Computed values

compound & symmetry & method & result \\
\hline
C6H9NO6 & Cc & r2SCAN+rVV10 & m$_{e}$* 4.00 m_e \\
SnSc$_{2}$Te & No. 141 & r2SCAN+rVV10 & mean atomic volume 25.3 Å³ per atom \\
ZnNi$_{4}$Y$_{2}$P$_{3}$ & No. 115 & DFT-r2SCAN & product of resistivity and electron mean free path along the least favourable axis 19.8 ×10⁻¹⁶ Ω m² \\
AgPd$_{2}$P$_{2}$O$_{8}$ & No. 70 & DFT-r2SCAN & B/G 1.88; compressional wave velocity 5.32 km/s; shear-wave speed c$_{s}$ 2.97 km/s; mean sound speed 3.30 km/s; characteristic Debye temperature Θ 431 K; minimum lattice thermal conductivity κ$_{min}$ 1.2 W m-1 K-1 \\
Ba$_{2}$MgMo$_{4}$O$_{22}$Se$_{4}$ & No. 1 & r2SCAN+U & net spin moment 0.06 μ_B/atom \\
Al$_{3}$MnHf$_{3}$Si$_{2}$ & No. 189 & DFT-r2SCAN & logarithmic volume derivative of the magnetic moment 4.39; B 135 GPa \\
Mn$_{2}$CuGeS$_{4}$ & No. 121 & DFT-r2SCAN & n(Cu 3d) per atom summed over filled states 9.7; occupied Cu 3d band centre relative to E$_{F}$ -2.36 eV; n(Mn 3d) per atom summed over filled states 5.3; occupied Mn 3d band centre relative to E$_{F}$ -3.61 eV; n(Ge 4s) per atom summed over filled states 1.6; occupied Ge 4s band centre relative to E$_{F}$ -8.73 eV \\
Ra3SrS4 & Cmmm & r2SCAN+rVV10 & mean atomic volume 33.6 Å³ per atom \\
CaGa2(SeO3)4 & P-1 & DFT-r2SCAN & ΔE$_{hull}$ 0.0 meV/atom; atomization energy per atom 4.20 eV atom⁻¹; ρ$_{calc}$ 4.55 g/cm3 \\
CH2N4 & P1 & r2SCAN+rVV10 & m$_{e}$* 2.10 m_e \\
Y3InO6 & R-3 & DFT-r2SCAN & n(Y 4d) per atom summed over filled states 1.2; centroid of the occupied Y 4d PDOS (E$_{VBM}$ = 0) -1.99 eV; n(In 5s) per atom summed over filled states 0.6; centroid of the occupied In 5s PDOS (E$_{VBM}$ = 0) -5.32 eV; n(In 5p) per atom summed over filled states 0.7; centroid of the occupied In 5p PDOS (E$_{VBM}$ = 0) -2.65 eV \\
PdSrBr$_{4}$ & No. 119 & r2SCAN+rVV10 shifted to the HSE06 gap & long-wavelength refractive index 1.96; ion-clamped dielectric constant 3.85; real refractive index (589 nm) 2.05; long-wavelength birefringence 0.320; birefringence Δn at 589 nm 0.398; absorption threshold for vertical transitions at α = 1 μm⁻¹ 2.81 eV \\